Simulation summary

compound; method; remark; result
reaction of CrO2Cl2 with HCOOH to form CrO2(HCOO)Cl and HCl in the gas phase; PBE0-D3(BJ)//ωB97X-D3(BJ); the same calculation in ωB97M-V missed its lab check on transition metals' reaction enthalpies; reaction enthalpy ΔHr (298 K) 40.6 kJ/mol
gas-phase reaction MoOCl4 → MoOCl3 + Cl; CCSD(T)//PBE0-D3(BJ); -; heat of reaction, ΔH, at 298 K 191.8 kJ/mol